DFT results

DFT-PBEsol run on WPtCu in P4/nmm, (110) in-plane biaxial strain of +2%, no out-of-plane cell relaxation finished: lowest optical phonon at the zone centre (negative if imaginary) = 46.34 cm⁻¹
DFT-PBEsol run on Cd4Zn3Te7 in R3m finished: bulk modulus = 44 GPa
PET-OMat-S (machine-learned potential) run on TaMoW6 in Cmmm finished: shear modulus (Hill average) = 120.1 GPa, Young's modulus (Hill average) = 314.7 GPa, Poisson's ratio (Hill average) = 0.310, longitudinal speed of sound in a polycrystal = 4.987 km/s, transverse speed of sound in a polycrystal = 2.617 km/s, elastic Debye temperature = 343.4 K
DFT (LDA) run on Ba2CdSeO6 in Fm-3m finished: shear modulus (Hill average) = 71.33 GPa, Young's modulus (Hill average) = 183.2 GPa, elastic constant C11 = 234.8 GPa, elastic constant C12 = 95.25 GPa, elastic constant C44 = 72.37 GPa, Poisson's ratio (Hill average) = 0.285